With HSE06 on r2SCAN+rVV10 geometries, we obtain for antipolar orthorhombic (Pbca) HfO2 with Al on 12.5% of the cation sites and compensating vacancies on 3.12% of the O sites, with the dopants clustered on neighbouring sites (Hf$_{28}$Al$_{4}$O$_{62}$ periodic cell, no epitaxial constraint, relaxed lattice) (remark: not checked against measurements) an offset of the highest occupied level from that of the polar Pca2_1 phase, aligned at the anions of -0.08 eV and a conduction band minimum relative to that of the polar Pca21 phase (aligned at the anions) of 0.01 eV.
Calculations on an unsupported (112) nanosheet comprising 8 cationic layers of t-HfO$_{2}$ (P42/nmc) (orientation given for a 3.6 × 3.6 × 5.2 Å bulk cell, top and bottom each with 3 × (O exchanged for 2 F) per 36 Å²) with one-shot HSE06 on r2SCAN+rVV10 orbitals and geometries (remark: not checked against measurements; the film left that phase as it relaxed, and what it became depends on the search; the k-mesh can miss a band edge) yield an ionization energy averaged over both surfaces of 10.64 eV, an electron affinity χ (two-surface average) of 4.04 eV and a calculated band gap (counting any surface states) of 6.61 eV.
With r2SCAN on r2SCAN+rVV10 geometries, we obtain for an O atom (bonded to C, and to Si of the surface; O-C 1.20 Å, O-surface Si 1.95 Å) of intact adsorbed Cr(CO)6 on clean Si(100)-p(2×2) surface with asymmetric dimers (surface coverage 0.85 nm⁻²) (remark: less sure, as electrons probably drifted into a level that the hole pulls down) a final-state Bader charge of O, including the core-hole charge of -0.84 e and a gain in QTAIM electron population of the adsorbate due to the core hole (exaggerates the charge transfer) of 0.22.
With optB88-vdW//r2SCAN+rVV10, we obtain for the reaction [CH2O3S]H* + RuO4 → [CH2O3S]ORuO2(OH)* at a full inhibitor layer of methanesulfonic acid (bound by MeSO3H + NH2* → CH3SO3* + NH3; 3.4 per nm²), less one molecule per cell, on amorphous Si3N4 with 4.3 NH2 and 4.3 NH per nm² (1.16 nm² cell) (remark: not checked against measurements; an unconfirmed saddle; its edge-sharing tetrahedra may be unusually reactive; one patch of a glass that a learned potential made; the slab has a lower form) an E$_{TS}$ − E(separated reactants) of 0.61 eV and an activation energy from the adsorbed state of 1.40 eV.
Calculations on the reaction [CuF$_{2}$(H$_{2}$O)$_{4}$] + F⁻ ⇌ [CuF$_{3}$(H$_{2}$O)]⁻ + 3 H$_{2}$O in aqueous solution with ωB97M-V/C-PCM//B3LYP-D4 with no outer waters (remark: the same calculation in ωB97M-V/SMD missed its lab check) yield a log stability constant (log₁₀ K) at 25 °C of 10.2.
Calculations on decomposition of adsorbed CH$_{3}$C(C)CHCC to adsorbed CH$_{3}$C(C)CHC and adsorbed atomic carbon on the Ru(0001) surface with harmonic transition-state theory on rev-vdW-DF2 (remark: this method missed its lab check on barriers) yield a log10 k$_{fwd}$ (s⁻¹) at 200 °C of 1.4, a log10 k$_{fwd}$ (s⁻¹) at 300 °C of 3.5, a log10 k$_{fwd}$ (s⁻¹) at 400 °C of 4.9 and a log10 of the reverse rate coefficient in s⁻¹ per surface site at 300 °C, for unit coverages of the reacting species of -1.7.
With rev-vdW-DF2 on r2SCAN+rVV10 geometries, we obtain for the reaction La-O + H2O → La-OH + H-O of one molecule with one La-O bond in La$_{2}$Si$_{2}$O$_{7}$ in non-crystalline form (attack at the La of one LaO8 unit, on a typical 2.43 Å bond whose leaving O is linked to 1 Si and 2 La at 108° and 157° to it) (remark: barely checked against measurements; a learned potential made the glass; other bonds change too; probably about 0.2 eV too low, to judge by coupled cluster on molecules; the search is unsure in glasses with a metal) a saddle-point energy (isolated molecule + pristine glass taken as zero) of 0.37 eV and a ΔE‡ relative to the molecule's lowest minimum beside the bond of 0.17 eV.
With PBEsol + Boltzmann transport with a constant mean free path, we obtain for ZrCuGe [Pnma] (r2SCAN structure, axes b < a < c) (remark: not checked against measurements) an orbital MR (B ⊥ I, Bλ = 100 T nm, three-axis average) of 1.7 %, an orbital MR (B ⊥ I, Bλ = 1000 T nm, three-axis average) of 45 %, an orbital contribution to the longitudinal magnetoresistance at Bλ = 100 T nm, averaged over x, y and z of 1.1 % and an orbital contribution to the longitudinal magnetoresistance at Bλ = 1000 T nm, averaged over x, y and z of 26 %.
With scalar-relativistic r2SCAN, we obtain for an isolated pair of neutral Y and Cs atoms (lowest electronic state found, classical scattering by the repulsive part of the potential, Cs striking Y at rest, by laboratory energy) (remark: not checked against measurements) a nuclear stopping cross section per target atom at a projectile energy of 249 eV of 727 eV Å², a nuclear stopping cross section per target atom at a projectile energy of 748 eV of 1320 eV Å², a nuclear stopping cross section per target atom at a projectile energy of 2495 eV of 2310 eV Å² and a nuclear stopping cross section per target atom at a projectile energy of 7485 eV of 3680 eV Å².
With PBEsol on r2SCAN geometries, we obtain for the (111) coherent twin boundary in tetragonal titanium aluminide [P4/mmm] (2% biaxial compressive strain in the plane) (remark: not checked against measurements) a fault energy per unit area of 82.3 mJ/m².
Calculations on O in place of one W atom 4.4 Å below the W(110) surface (O relaxes off the site) with RPBE on rescaled rev-vdW-DF2 geometries (remark: the same calculation in rev-vdW-DF2 missed its lab check on pure metals) yield a substitutional formation energy E$_{f}$ (μ_O from gaseous H$_{2}$O minus H$_{2}$, μ_W from bulk solid W) of 3.60 eV.
Calculations on O2 adsorbed on Rh(111) precovered with 6.0 Cl per nm² (1.01 nm² cell) with rev-vdW-DF2 yield a minimum adsorbate–surface O–Rh distance of 1.95 Å and an O–O bond distance in the adsorbate of 1.37 Å.
With rev-vdW-DF2, we obtain for the band of the symmetric Si-C stretch of CH3 bonded to Si (mixed with the rock of CH3 bonded to Si; motion of the slab's own bonds; one mode per cell) on amorphous SiO2 with 4.1 Si-CH3 per nm² (1.5 nm² per periodic cell) (remark: one small patch, and a learned potential made the glass) a ⟨d⟩ of the stretching bonds of 1.855 Å.
With HSE06 (partly with r2SCAN force constants) + T-matrix and Boltzmann transport, we obtain for a Sn-on-Sb substitution in aluminum antimonide (N$_{defect}$ = 1e20 cm^-3, charge state -1, free-carrier scattering omitted) (remark: the same calculation in r2SCAN missed its lab check on dopants that give free carriers; the defect's scattering is probably a little low; the change in the bonds probably reaches beyond the atoms calculated) a mean phonon relaxation rate due to defect scattering at 0.5 THz of 0.0044 ns⁻¹, a mean phonon relaxation rate due to defect scattering at 1 THz of 0.083 ns⁻¹, a mean phonon relaxation rate due to defect scattering at 1.5 THz of 1.1 ns⁻¹, a mean phonon relaxation rate due to defect scattering at 2 THz of 12 ns⁻¹ and a mean phonon relaxation rate due to defect scattering at 3 THz of 14 ns⁻¹.
With r2SCAN on HSE06 geometries, we obtain for a missing Sn atom in rutile stannic oxide (charge -3, spin 1/2, about C1 symmetry, nucleus: Sn with 6 O at 2.01 to 2.08 Å, 2.06 Å from the atom with the most spin) an atomic spin population (Voronoi partitioning) of -0.007 electrons.
With LDA, we obtain for a (110) superlattice composed of the perovskites SrTiO$_{3}$ and BaTiO$_{3}$ (3 and 1 cation planes in turn, stress-free, space group Pm, pseudocubic axes a ≤ b) (remark: not checked against measurements) a cell parameter a of 3.879 Å, a lattice parameter b of 3.879 Å, a c-axis length of 3.875 Å, a unit-cell volume per formula unit (V/Z) of 58.32 Å³, a mean angle subtended at a shared anion by adjacent octahedral cations of 175.6 degrees and a maximum lattice angle deviation from 90° of 0.1 degrees.
With LAK on r2SCAN geometries, we obtain for an In atom (neighbours O at 2.10, 2.15, 2.16, 2.16 and 2.19 Å; nearest metal In at 2.93 Å; 2.15 Å from the defect) at an O vacancy (charge +1; the missing O was bonded to 4 In; nearest metals In at 1.9 Å, In at 2.1 Å, In at 2.4 Å, In at 2.9 Å and In at 3.7 Å) in amorphous In-Zn oxide (In:Zn = 5:1) (remark: not checked against measurements; a learned potential made the glass; it may ionize in a larger cell; the isotropic part lacks core polarization; this form is never the stable one in HSE06) an a$_{iso}$(¹¹⁵In) of 438 MHz, a smallest-magnitude principal value of the ¹¹⁵In hyperfine tensor of 408 MHz, a ¹¹⁵In A-tensor principal value (middle by absolute value) of 411 MHz and a principal ¹¹⁵In hyperfine coupling constant of greatest magnitude of 494 MHz.
Calculations on orthorhombic W$_{2}$CoB$_{2}$ [Immm] (J ⟂ [1-11] within the (110) surface plane, single crystal, Fuchs-Sondheimer-type diffuse surfaces with p = 0) with r2SCAN + a Boltzmann size-effect model (remark: not checked against measurements; its bulk resistivity comes from a calculation that missed its lab check) yield a ρ$_{film}$ (5 nm, 295 K) of 29.8 uOhm cm, a ρ$_{film}$ (10 nm, 295 K) of 24.2 uOhm cm and a ρ$_{film}$ (20 nm, 295 K) of 21.3 uOhm cm.
With CCSD(T)//ωB97X-D3(BJ), we obtain for the SiH$_{3}$⁺ + P(SiH$_{3}$)$_{2}$ + 2e⁻ fragmentation channel of gas-phase P(SiH$_{3}$)$_{3}$ under electron impact (remark: not checked against measurements) a thermochemical threshold E$_{th}$(0 K) of 11.23 eV.
Calculations on the reaction CoCp(CO)2* → CoCp(CO)* + CO* on Co/Si-terminated CoSi(100) with harmonic transition-state theory on rev-vdW-DF2 (remark: this method missed its lab check on barriers) yield a log10 k$_{fwd}$ (s⁻¹) at 200 °C of 10.6, a log10 k$_{fwd}$ (s⁻¹) at 300 °C of 10.9, a log10 k$_{fwd}$ (s⁻¹) at 400 °C of 11.2, a log10 of the reverse rate coefficient in s⁻¹ per surface site at 300 °C, for unit coverages of the reacting species of -0.5 and a log10 of the reaction probability per incident gas molecule at 300 °C of 0.0.
Calculations on the product complex of the gas-phase ligand exchange RhF6 + AlH3 → RhHF5 + AlH2F (quartet) with ωB97X-D3(BJ) yield a distance between the Al and F atoms that become bonded in the reaction of 1.65 Å and an Al-F Mayer bond order (bond formed by the reaction) of 1.11.
Calculations on atomic O adsorbed on Cu(111) with rev-vdW-DF2 (remark: this method missed its lab check) yield an E$_{form}$ using H$_{2}$O gas and H$_{2}$ gas as references of 0.68 eV.
With transition-state theory on r2SCAN+rVV10, we obtain for the reaction Si-O + HCl → Si-Cl + H-O of one molecule with one Si-O bond in porous OSG low-k dielectric (SiCOH) with Si:CH3 = 3:2 (represented by Si$_{27}$C$_{18}$O$_{45}$H$_{54}$) (one bond selected for low E$_{TS}$, r = 1.64 Å, θ(Si–O–Si) = 133°, nearest neighbors of attacked Si: 3 O and 1 C, of leaving O: 2 Si) (remark: not checked against measurements; the glass is a bond-switching model; may be several orders of magnitude too high; rough, as the saddle's unstable mode wasn't resolved; a higher saddle may lie on the way; no tunnelling or back reaction) a lg k at 25 °C (rate constant k in s⁻¹, reactant molecule already beside the bond) of -10.9 and a log10 of the rate in s⁻¹, normalized per bond, at the equilibrium gas loading for 1 bar and 25 °C of -11.4.
With r2SCAN, we obtain for chlorine at the coincidence-lattice interface of molybdenum (110) with the nitrogen-terminated (0001) face of WC-type TaN (on the most open Mo position, 1 solute per 1.05 nm², 15:14 surface-cell ratio, 0.4° in-plane rotation, TaN under 1.4% and -0.7% strain) (remark: not checked against measurements; an idealized interface, with no sites tried inside the TaN) a solute binding energy relative to a substitutional site in bulk Mo, negative if bound of -0.59 eV.
Calculations on the gas-phase dissociative electron attachment e⁻ + Hf(CH2tBu)Cl3 → Hf(CH2tBu)Cl2 + Cl⁻ with ωB97M-V//ωB97X-D3(BJ) (remark: not checked against measurements) yield a thermochemical threshold E$_{th}$(0 K) of 1.82 eV.
With rev-vdW-DF2//r2SCAN+rVV10, we obtain for the ligand transfer F* + NbCl5 → Cl* + NbFCl4, which hands Cl to a top Zn atom (originally bonded to 4 F and 1 O) on fluorinated wurtzite ZnO(10-10), with 11.9 F per nm² (1.34 nm² cell) (remark: not checked against measurements; the surface is metastable, as it has a lower form) a ΔE (separated reactants → separated products) of -0.74 eV, an energy of the adsorbed product state with respect to the separated reactants of -1.49 eV and a desorption energy of the volatile product of 0.75 eV.
With PBEsol on rescaled r2SCAN geometries, we obtain for an unsupported (0001) film with a thickness of 2.39 nm, made of hexagonal molybdenum phosphide [P-6m2] (15 atomic layers, Mo-terminated on both sides, T = 300 K, transport along [11-20]) (remark: not checked against measurements) a ballistic Landauer conductance per width of 19.4 G₀/nm, a ballistic conductance per unit cross-sectional area of 0.636 ×10¹⁵ S/m², a ballistic conductance per unit area relative to bulk of 1.01 and a (σ/τ)/(σ/τ)_bulk at equal constant τ of 0.676.
Calculations on the reaction Al(N(CH3)2)3Cl* → Al(N(CH3)2)2Cl* + N(CH3)2* on Al-terminated θ-CuAl2(001) with RPBE//rev-vdW-DF2 (remark: this method puts whole depositions too far uphill) yield a ΔE$_{r}$ (each adsorbed species calculated separately) of -0.34 eV.
Calculations on an individual Cu atom on the (110) surface of Ir with transition-state theory on RPBE with PBEsol's prefactor (remark: the same calculation in r2SCAN+rVV10 missed its lab check on barriers; the prefactor is assumed, and may be tenfold off) yield an adatom-surface atom exchange rate per path at 25 °C of 4.8e-09 s⁻¹, an adatom-surface atom exchange rate per path at 100 °C of 7.1e-05 s⁻¹, an adatom-surface atom exchange rate per path at 250 °C of 4.1 s⁻¹ and an adatom-surface atom exchange rate per path at 400 °C of 1800 s⁻¹.
Calculations on randomly distributed substitutional Ge on Si sites in cubic nickel disilicide [Fm-3m] (4% of Si sites, equivalent to 2.9 per 100 total lattice sites, no thermal vibrations, isotropic average) with LDA + Kubo-Greenwood on PBEsol geometries (remark: not checked against measurements; the extrapolation to zero broadening is over 20% unsure; may be somewhat high, as the method gives the perfect crystal a resistivity too) yield a ρ$_{0}$ of 4.6 uOhm cm and a residual resistivity per unit defect concentration of 1.6 μΩ cm per % of sites.
With HSE06, we obtain for a single O$_{2}$ molecule in an interstitial position in amorphous 1:5 Ga-Zn oxide (remark: a learned potential made the glass; not checked against measurements, and a related check on crystals missed) a site-to-site standard deviation of the 0/-2 thermodynamic transition level (sites beside voids) of 0.21 eV, a site-to-site standard deviation of the 0/-1 thermodynamic transition level (sites beside voids) of 0.22 eV and a site-to-site standard deviation of the -1/-2 thermodynamic transition level (sites beside voids) of 0.24 eV.
Calculations on F interstitial at the 1/3⟨11-20⟩{1-100} edge dislocation in hexagonal cobalt [P6$_{3}$/mmc] (dislocation with 1/3⟨11-20⟩ Burgers vector on the (1-100) slip plane, line sense along [0001], supercell length 8.2 Å per defect along the line) with RPBE yield a distance between F and its closest neighboring atom at the core of 2.11 Å, a Hirshfeld moment on the F atom at the dislocation core of 0.11 Bohr magnetons, a distance from the dislocation core center to the most stable site of 1.3 Å and a Voronoi excess volume of its most favourable core site before segregation of 5.4 %.